DFT results

Q: What does r2SCAN+rVV10 with HSE06 band edges give for the orthorhombic Sb2S3 (100)/tetragonal BaSrTi2O6 (100) [perovskite (110)] heterointerface?
A: The valence offset (film less substrate) is 0.95 eV and the conduction offset (film less substrate) is -0.57 eV.

Task: estimate the r2SCAN+rVV10 with HSE06 band edges result for the cubic HfO2 (111)/scheelite-type ZrGeO4 (112) heterointerface.
Answer: valence offset (film less substrate) 0.41 eV and conduction offset (film less substrate) 0.02 eV

Q: What does r2SCAN+rVV10 with HSE06 band edges give for R-3m SmSI(0001) on P42/mnm SnO2(100) (remark: 4f levels left out)?
A: The valence offset (film less substrate) is 2.35 eV and the conduction offset (film less substrate) is 2.67 eV.

Q: What does r2SCAN+rVV10 give for the tetragonal AlGaAs2 (100) [zincblende (110)]/tetragonal CdSiAs2 (110) heterointerface (remark: not checked against measurements)?
A: The valence offset (film less substrate) is -0.05 eV and the conduction offset (film less substrate) is 0.20 eV.

Task: estimate the r2SCAN+rVV10 with HSE06 band edges result for the tetragonal SrMoO4 (112)/rhombohedral RbLuO2 (10-14) heterointerface.
Answer: valence offset (film less substrate) -1.72 eV and conduction offset (film less substrate) -1.71 eV

Q: What does r2SCAN+rVV10 with HSE06 band edges give for the rhombohedral Bi2Se3 (0001)/rhombohedral GaF3 (01-12) heterointerface?
A: The valence offset (film less substrate) is 7.14 eV.

Task: estimate the r2SCAN+rVV10 with HSE06 band edges result for P63mc CdSe(10-10) on Pnma SrCaGe(001).
Answer: valence offset (film less substrate) -1.66 eV and conduction offset (film less substrate) -1.06 eV

Q: What does r2SCAN+rVV10 with HSE06 band edges give for the zinc-blende ZnTe (110)/orthorhombic Pb3O4 (100) heterointerface?
A: The valence offset (film less substrate) is 1.52 eV and the conduction offset (film less substrate) is 1.81 eV.

Q: What does r2SCAN+rVV10 with HSE06 band edges give for P-4m2 Ga2AsP(100) [zincblende (110)] on Pm-3m BaSnO3(100)?
A: The valence offset (film less substrate) is 2.42 eV and the conduction offset (film less substrate) is 1.60 eV.

Q: What does r2SCAN+rVV10 with HSE06 band edges give for the rhombohedral Ga2O3 (0001)/trigonal HfS2 (0001) heterointerface?
A: The valence offset (film less substrate) is -0.02 eV and the conduction offset (film less substrate) is 2.76 eV.

Q: What does r2SCAN+rVV10 with dielectric-dependent hybrid r2SCAN band edges give for the tetragonal ZnSnAs2 (110)/cubic CuBr (110) heterointerface (remark: not checked against measurements)?
A: The valence offset (film less substrate) is 0.90 eV and the conduction offset (film less substrate) is -1.15 eV.

Task: estimate the r2SCAN+rVV10 result for the cubic CdSe (110)/tetragonal AlInAs2 (112) [zincblende (110)] heterointerface, coincidence cell 2 (remark: not checked against measurements).
Answer: valence offset (film less substrate) -0.72 eV and conduction offset (film less substrate) -0.93 eV

Task: estimate the r2SCAN+rVV10 with HSE06 band edges result for the monoclinic Ba2Bi2O5 (10-1)/tetragonal PbTiO3 (100) heterointerface.
Answer: valence offset (film less substrate) -0.26 eV and conduction offset (film less substrate) -0.39 eV

Task: estimate the HSE06 result for the cubic InP (110)/cubic CuBr (110) heterointerface (remark: not checked against measurements).
Answer: valence offset (film less substrate) 0.06 eV and conduction offset (film less substrate) -0.73 eV

Q: What does r2SCAN+rVV10 give for I-42d CdSnP2(110) on F-43m CuI(110) (remark: not checked against measurements)?
A: The valence offset (film less substrate) is -0.64 eV and the conduction offset (film less substrate) is -1.34 eV.

Q: What does r2SCAN+rVV10 with HSE06 band edges give for the orthorhombic MoO3 (100)/cubic GaSb (110) heterointerface?
A: The valence offset (film less substrate) is -2.17 eV and the conduction offset (film less substrate) is 0.42 eV.

Task: estimate the r2SCAN+rVV10 with HSE06 band edges result for the trigonal Se (10-10)/hexagonal WS2 (0001) heterointerface.
Answer: valence offset (film less substrate) 0.14 eV and conduction offset (film less substrate) 0.21 eV

Q: What does r2SCAN+rVV10 with HSE06 band edges give for the orthorhombic Ca2SiO4 (010)/orthorhombic Bi2SiO5 (100) heterointerface?
A: The valence offset (film less substrate) is -0.22 eV.

Task: estimate the r2SCAN+rVV10 with HSE06 band edges result for the tetragonal PbF4 (001)/orthorhombic BaBr2 (100) heterointerface.
Answer: valence offset (film less substrate) -2.83 eV and conduction offset (film less substrate) -4.26 eV

Task: estimate the r2SCAN+rVV10 with HSE06 band edges result for the X1-La2SiO5 (10-1)/orthorhombic Ca2Si (001) heterointerface.
Answer: valence offset (film less substrate) -4.32 eV and conduction offset (film less substrate) 1.25 eV

Q: What does r2SCAN+rVV10 with HSE06 band edges give for the tetragonal AlInP2 (100) [zincblende (110)]/trigonal CaMg2Bi2 (0001) heterointerface?
A: The valence offset (film less substrate) is -1.37 eV and the conduction offset (film less substrate) is 0.24 eV.

Task: estimate the r2SCAN+rVV10 with HSE06 band edges result for the cuprite Cu2O (110)/cubic SrN2O6 (110) heterointerface.
Answer: valence offset (film less substrate) 3.95 eV and conduction offset (film less substrate) 0.13 eV

Q: What does r2SCAN+rVV10 with dielectric-dependent hybrid r2SCAN band edges give for I-42d CdGeAs2(100) on P-4m2 AlInAs2(001) [zincblende (100)], fit 4 (remark: not checked against measurements)?
A: The valence offset (film less substrate) is 0.28 eV and the conduction offset (film less substrate) is -0.85 eV.

Task: estimate the r2SCAN+rVV10 with dielectric-dependent hybrid r2SCAN band edges result for I-42d MgSiAs2(001) on F-43m GaAs(100), fit 2 (remark: not checked against measurements).
Answer: valence offset (film less substrate) -0.38 eV and conduction offset (film less substrate) 0.25 eV

Q: What does r2SCAN+rVV10 with HSE06 band edges give for the tetragonal ZnSiAs2 (110)/zinc-blende BeTe (110) heterointerface (remark: not checked against measurements)?
A: The valence offset (film less substrate) is 0.20 eV and the conduction offset (film less substrate) is -0.49 eV.

Q: What does r2SCAN+rVV10 with HSE06 band edges give for the tetragonal Zr3GeO8 (001)/trigonal Ge2As2Te5 (0001) heterointerface?
A: The valence offset (film less substrate) is -3.87 eV and the conduction offset (film less substrate) is 1.39 eV.

Q: What does r2SCAN+rVV10 with HSE06 band edges give for I-42d MgSiAs2(110) on I-42d AgGaS2(110) (remark: not checked against measurements)?
A: The valence offset (film less substrate) is 0.80 eV and the conduction offset (film less substrate) is 0.28 eV.

Task: estimate the r2SCAN+rVV10 with HSE06 band edges result for the orthorhombic GeSe (001)/cubic FeSi (110) heterointerface.
Answer: valence offset (film less substrate) -0.18 eV and conduction offset (film less substrate) -0.30 eV

Q: What does r2SCAN+rVV10 with HSE06 band edges give for R-3m GaGeTe(0001) on R3m MoS2(0001)?
A: The valence offset (film less substrate) is 0.87 eV and the conduction offset (film less substrate) is 0.26 eV.

Q: What does r2SCAN+rVV10 with HSE06 band edges give for the orthorhombic AlInN2 (110) [wurtzite (10-10)]/trigonal Ag2BaS2 (10-11) heterointerface?
A: The valence offset (film less substrate) is -0.32 eV and the conduction offset (film less substrate) is 0.21 eV.

Task: estimate the r2SCAN+rVV10 with HSE06 band edges result for the cubic AlAs (110)/cubic GaP (110) heterointerface.
Answer: valence offset (film less substrate) 0.03 eV

Task: estimate the r2SCAN+rVV10 with HSE06 band edges result for the rock-salt NdN (100)/rhombohedral Al2O3 (11-23) heterointerface (remark: 4f levels left out).
Answer: valence offset (film less substrate) 3.08 eV and conduction offset (film less substrate) -4.62 eV